DFT results

MACE-MPA-0 (machine-learned potential) gives MgPbS2 (R-3m) a bulk modulus B_0 of 60 GPa.